Simulation summary

1. Ba4RhAuZn2 (P-6m2): r2SCAN+rVV10 imaginary part of the dielectric constant due to interband transitions at 3 eV 5.4, imaginary part of the dielectric constant due to interband transitions at 5 eV 2.9
2. monoclinic Au₂MgSr₂ (No. 12): r²SCAN imaginary part of the dielectric constant due to interband transitions at 0.5 eV 80, imaginary part of the dielectric constant due to interband transitions at 0.75 eV 43, imaginary part of the dielectric constant due to interband transitions at 1 eV 34, imaginary part of the dielectric constant due to interband transitions at 1.25 eV 24, imaginary part of the dielectric constant due to interband transitions at 1.5 eV 18, imaginary part of the dielectric constant due to interband transitions at 2 eV 9.6
3. cubic CHf₃Zn₃ (No. 227): r²SCAN imaginary part of the dielectric constant due to interband transitions at 3 eV 10, imaginary part of the dielectric constant due to interband transitions at 5 eV 11
4. tetragonal Mg₄Sn₅ (No. 139): r²SCAN imaginary part of the dielectric constant due to interband transitions at 3 eV 9.1, imaginary part of the dielectric constant due to interband transitions at 5 eV 1.8
5. hexagonal AgSiY (No. 189): r²SCAN imaginary part of the dielectric constant due to interband transitions at 3 eV 19, imaginary part of the dielectric constant due to interband transitions at 5 eV 7.3
6. trigonal BaCaMg₂Si₂ (No. 164): r²SCAN imaginary part of the dielectric constant due to interband transitions at 3 eV 15, imaginary part of the dielectric constant due to interband transitions at 5 eV 6.2
7. TiNbCrIr (F-43m): r²SCAN imaginary part of the dielectric constant due to interband transitions at 3 eV 22, imaginary part of the dielectric constant due to interband transitions at 5 eV 16
8. tetragonal AsNb₃ (No. 86): r²SCAN imaginary part of the dielectric constant due to interband transitions at 0.5 eV 100, imaginary part of the dielectric constant due to interband transitions at 0.75 eV 65, imaginary part of the dielectric constant due to interband transitions at 1 eV 49, imaginary part of the dielectric constant due to interband transitions at 1.25 eV 40, imaginary part of the dielectric constant due to interband transitions at 1.5 eV 34, imaginary part of the dielectric constant due to interband transitions at 2 eV 26
9. monoclinic BiS₄Y₅ (No. 12): r²SCAN imaginary part of the dielectric constant due to interband transitions at 3 eV 5.5, imaginary part of the dielectric constant due to interband transitions at 5 eV 5.3
10. monoclinic Al₂Pd₈Pt (No. 12): r²SCAN imaginary part of the dielectric constant due to interband transitions at 0.5 eV 106, imaginary part of the dielectric constant due to interband transitions at 0.75 eV 72, imaginary part of the dielectric constant due to interband transitions at 1 eV 49, imaginary part of the dielectric constant due to interband transitions at 1.25 eV 33, imaginary part of the dielectric constant due to interband transitions at 1.5 eV 26, imaginary part of the dielectric constant due to interband transitions at 2 eV 18
11. tetragonal AgBaGeIn₂ (No. 107): r²SCAN imaginary part of the dielectric constant due to interband transitions at 3 eV 15, imaginary part of the dielectric constant due to interband transitions at 5 eV 4.2
12. orthorhombic Ag₄Au₈In (No. 25): r²SCAN imaginary part of the dielectric constant due to interband transitions at 3 eV 6.1, imaginary part of the dielectric constant due to interband transitions at 5 eV 4.2